Computed values

- Hf2 Mo1 N4 Zr1 [P4mm, no. 99]: PET-OMat-S (machine-learned potential) elastic constant C44 57.68 GPa, Poisson's ratio (Hill average) 0.326, longitudinal speed of sound in a polycrystal 5.975 km/s, transverse speed of sound in a polycrystal 3.038 km/s, elastic Debye temperature 449.3 K
- Sn1 Te4 W1 [P-6m2, no. 187]: optB88-vdW density of states within about 0.2 eV of the Fermi level 0.430 states/eV per atom